According to r2SCAN, Hf3Ti2Ga3 (P63/mcm) has a formation energy of -0.56 eV per atom. According to r2SCAN, Ba2CuO6Sb (No. 123) has a formation energy of -1.99 eV per atom. According to HSE06, KO4SrTa (No. 63) has a formation energy of -2.80 eV per atom. At the r²SCAN+U level, CrGeSbO6 (P42nm) shows a formation energy of -1.97 eV per atom. At the r2SCAN level, RbPb3 (P63/mmc) shows a formation energy of -0.19 eV per atom. According to PBE, K2Pd3S4 (No. 70) has a formation energy of -0.74 eV per atom. At the r2SCAN level, Al2NiRe (No. 139) shows a formation energy of -0.34 eV per atom. According to r2SCAN, MnRhY (No. 74) has a formation energy of -0.58 eV per atom. According to r²SCAN+U, Co2V4O13 (C2/m) has a formation energy of -1.97 eV per atom. According to r²SCANh, Ca2LuTaO6 (P21/c) has a formation energy of -3.50 eV per atom. According to r2SCAN, AlCo5Fe2 (No. 139) has a formation energy of -0.23 eV per atom. According to r2SCAN, LuIn7 (P4/mmm) has a formation energy of -0.17 eV per atom. According to r2SCAN, MnPtSi (No. 62) has a formation energy of -0.67 eV per atom. At the r²SCAN+U level, BO4V2 (No. 227) shows a formation energy of -2.42 eV per atom. At the r2SCAN level, C2CrO6Rb (No. 148) shows a formation energy of -1.86 eV per atom. According to HSE06, BaCl2O3Pb3 (No. 1) has a formation energy of -1.56 eV per atom.